- brucite MgH2O2 (P-3m1): revTPSS electron band mass 0.43 m_0
- MgTi2O4 (Fd-3m), at 5 GPa: SCAN density of states within about 0.4 eV of the Fermi energy 0.559 states/eV per atom